According to ωB97X-D3(BJ), the reactant complex of the gas-phase protolysis Al(CH3)2(NH2) + NH3 → Al(CH3)(NH2)2 + CH4 (singlet) has a Al-C distance (bond that the reaction breaks) of 1.97 Å, a Al-C Mayer bond order (bond that the reaction breaks) of 1.05, a H-N distance (bond that the reaction breaks) of 1.02 Å, a H-N Mayer bond order (bond that the reaction breaks) of 0.97, a Al-N distance (bond that the reaction forms) of 2.08 Å and a Al-N Mayer bond order (bond that the reaction forms) of 0.47.

At the ωB97X-D3(BJ) level, the Al(C2H5)Cl2 + HCl → AlCl3 + C2H6 protolysis transition state in the gas phase (via the spin-singlet route) shows a Al-C distance (breaking bond) of 2.02 Å, a Al-C Mayer bond order (breaking bond) of 0.84, a H-Cl distance (breaking bond) of 1.43 Å, a H-Cl Mayer bond order (breaking bond) of 0.62, a Al-Cl distance (forming bond) of 2.38 Å and a Al-Cl Mayer bond order (forming bond) of 0.56.